Within DFT-PBEsol, Nb4V2Mo3 [P-3m1] is found to have a density of states within about 0.2 eV of the Fermi level of 1.001 states/eV per atom.
Within DFT-PBEsol, HfNbCGe [P-3m1] (-1.2% biaxial strain in the (11-20) plane) is found to have a density of states within about 0.2 eV of the Fermi level of 0.365 states/eV per atom, an energy relative to the unstrained cell of 4.603 meV/atom and a mean in-plane stress, positive in tension of -4.024 GPa.
NiCu4Al2 [R-3m] (uniaxial [11-20] strain of +2.4%) was studied in SG4, where its density of states within about 0.2 eV of the Fermi level equals 0.374 states/eV per atom.
Within LAK, Nb5Mn [Cmmm] is found to have a density of states within about 0.2 eV of the Fermi level of 0.927 states/eV per atom.
Within DFT (LDA), PbIr2S6 [P-31m] is found to have a density of states within about 0.2 eV of the Fermi level of 1.020 states/eV per atom.
W4Fe [I4/m] was studied in r2SCAN+SOC, where its density of states within about 0.2 eV of the Fermi level equals 0.539 states/eV per atom, its largest spin moment on one atom equals 2.545 μB and its largest orbital moment on one atom, in size equals 0.155 μB.
Within hybrid DFT (HSE06), V2ZnO [Cmcm] (at the lattice parameters of Ti2ZnO) is found to have a density of states within about 0.2 eV of the Fermi level of 0.304 states/eV per atom.
Nb2CoIr [Pmn21] was studied in MS-B86bl, where its density of states within about 0.2 eV of the Fermi level equals 0.561 states/eV per atom.
Cu3InSn3Bi [Pmm2] was studied in DFT (r2SCAN) (remark: doubtful: the k-mesh, or the interpolation on it, may be too coarse), where its density of states within about 0.2 eV of the Fermi level equals 0.327 states/eV per atom.
SrPdSn2 [Cmcm] was studied in r2SCAN+SOC, where its density of states within about 0.2 eV of the Fermi level equals 0.403 states/eV per atom.
La4NiPt3Sn2 [Cm] (-1% biaxial strain in the (010) plane) was studied in DFT-PBEsol, where its density of states within about 0.2 eV of the Fermi level equals 0.692 states/eV per atom, its energy relative to the unstrained cell equals 1.790 meV/atom and its mean in-plane stress, positive in tension equals -1.133 GPa.
TiCoSi [P-62m] (+1.5% shear, axes [11-20] and [0001]) was studied in MS-B86bl, where its density of states within about 0.2 eV of the Fermi level equals 0.650 states/eV per atom.